Simulation summary

With r²SCAN, we obtain for hexagonal KNaPRb (P6_3mc) a softest optical mode frequency at q = 0 (negative if unstable) of 51.82 cm^-1.